Q: What does PBEsol on HSE06 geometries give for Pt on Si's site in α-quartz SiO2 [P3221] (charge +1, spin 1/2, about C2 symmetry, nucleus: Si with 4 O at 1.60 to 1.62 Å, 5.63 Å from the atom with the most spin, mean of 2 alike) (remark: the ground state is unsure)?
A: The net spin on the atom (in its Voronoi cell) is 0.000 electrons.

Q: What does PBEsol + Landauer transport give for W at the Σ11 (113)[1-10] symmetric tilt grain boundary in fcc Ir (substituting for Ir, 1.17 solute atoms per nm²) (remark: the same calculation in r2SCAN missed its lab check on pure metals' clean boundaries; may not be converged)?
A: The specific resistance added to the clean boundary's is 0.063 fΩ m², the specific resistance is 0.342 fΩ m², the mean electron reflection probability is 41.2 % and the Landauer conductance per area is 1.206 ×10¹⁵ S/m².

Q: What does r2SCAN+rVV10 give for orthorhombic Pca2₁ HfO2 (film orientation (111), biaxial strain ε = +3%) (remark: not checked against measurements)?
A: The lattice constant a is 5.307 Å, the lattice constant b is 5.083 Å and the lattice constant c is 5.091 Å.

Q: What does HSE06 on r2SCAN geometries give for a Ga atom (bonded to 4 O at 1.83 to 1.89 Å) in a-InGaZnO4 at a low density of 5.53 g/cm³ (sample 2, generated by quenching, no defect introduced) (remark: such values missed their lab check; a learned potential made the glass)?
A: The quadrupole coupling C_Q of ⁷¹Ga is -16.5 MHz.

Task: estimate the ωB97X-D3(BJ) result for the product complex of the gas-phase reaction Si(CH3)3(OCH3) + Si(OH)(OSiH3)3 → Si(CH3)3(OSi(OSiH3)3) + CH3OH (singlet; second reactant: a molecular model of a lone silanol; surface modeled: silica).
Answer: entropy at 298 K and 1 bar relative to the separated reactants -204.3 J/(mol K) and total Hirshfeld charge on the first reactant's atoms 0.18 e

Q: What does HSE06 + transition-state theory with r2SCAN prefactors give for hydrogen interstitial defect in amorphous In-Ga-Zn oxide of metal composition In:Ga:Zn = 2:3:1 (S7 (174-atom structural model)) (remark: a learned potential made the glass; the activation energy is too high, to judge by measurements)?
A: The log10 of the defect's diffusivity in cm²/s (charge +1, at 100 °C) is -19.2, the log10 of the defect's diffusivity in cm²/s (charge +1, at 200 °C) is -15.4, the log10 of the defect's diffusivity in cm²/s (charge +1, at 300 °C) is -13.0 and the log10 of the defect's diffusivity in cm²/s (charge +1, at 400 °C) is -11.3.

Task: estimate the B2GP-PLYP-D3(BJ)//ωB97X-D3(BJ) result for the gas-phase dissociative electron attachment e⁻ + RuOF2 → RuOF + F⁻ (remark: not checked against measurements; a ground state's spin is unsure; spin-contaminated).
Answer: thermochemical threshold energy at 0 K 0.92 eV

Q: What does r2SCAN+rVV10 with HSE06 band edges give for a H_Se center in orthorhombic antimony triselenide [No. 62] (at the 4c position, 3 × Sb at ⟨d⟩ = 2.87 Å, Δμ = 0 for every species exchanged, relative to its elemental phase) (remark: not checked against measurements)?
A: The formation energy with Fermi level in mid gap is 1.29 eV and the most stable charge with Fermi level in mid gap is 1 e.

Q: What does HSE06+D3(BJ) give for a Se vacancy near the interface of amorphous HfO2 on monolayer WSe2 (1.6 Å from interface 2 on the monolayer WSe2 side, 3-fold W-coordinated site) (remark: one site in one model; this method missed its lab check)?
A: The transition level above valence band of monolayer WSe2 (0/-1) is 1.20 eV, the transition level below conduction band of monolayer WSe2 (0/-1) is 0.55 eV, the transition level above valence band of amorphous HfO2 (0/-1) is 3.49 eV, the transition level below conduction band of amorphous HfO2 (0/-1) is 2.06 eV, the transition level above valence band of monolayer WSe2 (-1/-2) is 1.73 eV and the transition level below conduction band of monolayer WSe2 (-1/-2) is 0.02 eV.

Q: What does PBE0-D3(BJ)//ωB97X-D3(BJ) give for the product complex of the gas-phase ligand exchange MoOCl4 + AlH(CH3)2 → MoH(O)Cl3 + Al(CH3)2Cl (singlet) (remark: not checked against measurements)?
A: The enthalpy at 298 K relative to the separated reactants is -184.1 kJ/mol.

Q: What does ωB97M-V//ωB97X-D3(BJ) give for dissociative electron capture by NiBr(NH2) in the gas phase giving NiBr + NH2⁻ (remark: not checked against measurements)?
A: The thermochemical threshold energy at 0 K is 2.27 eV.

Q: What does r2SCAN + transition-state theory give for oxygen vacancy (V_O) in amorphous indium gallium zinc oxide with In:Ga:Zn = 5:1:3 (mean across samples) (remark: a learned potential made the glass; not checked against measurements)?
A: The log10 of the defect's diffusivity in cm²/s (charge +2, at 100 °C) is -19.7, the log10 of the defect's diffusivity in cm²/s (charge +2, at 200 °C) is -15.9, the log10 of the defect's diffusivity in cm²/s (charge +2, at 300 °C) is -13.4 and the log10 of the defect's diffusivity in cm²/s (charge +2, at 400 °C) is -11.7.

Q: What does RPBE at r2SCAN's lattice give for a B_i center in Si (silicon) (charge -1, C1 but nearly Cs symmetry, local vibrational mode: the 2nd highest of 3, mainly a stretch of Si-B)?
A: The harmonic wavenumber (64-site cell, one k-point) is 594 cm-1.

Q: What does ωB97X-D3(BJ) give for gaseous Te(iPr)Cl (name: chloro(isopropyl)tellurium)?
A: The Hirshfeld charge on the Te atom is 0.17 e, the Hirshfeld charge on the isopropyl ligand is -0.01 e and the Hirshfeld charge on the Cl atom is -0.16 e.

Task: estimate the r2SCAN ΔSCF on r2SCAN+rVV10 geometries result for a surface Y atom (bonded to 6 O; 1.0 Å below the surface's top heavy atom; one of 4 alike) of bare (111) surface of cubic bixbyite Y2O3 (remark: its lab check passed, but had no case like this; less sure for a transition metal in a compound).
Answer: core-level Y 3d5/2 binding-energy shift (relative to the substrate's own line) -0.36 eV, initial-state part of the Y 3d5/2 shift (relative to the substrate's own line) -0.46 eV and final-state (screening) part of the Y 3d5/2 shift (relative to the substrate's own line) 0.10 eV

Q: What does DFT-LDA give for wurtzite AlN with Sr on 12.5% of the cation sites and Si on 12.5% of the cation sites (stress-free, one quasi-random Al36Sr6Si6N48 cell)?
A: The longitudinal sound speed along c at open circuit is 9.52 km/s.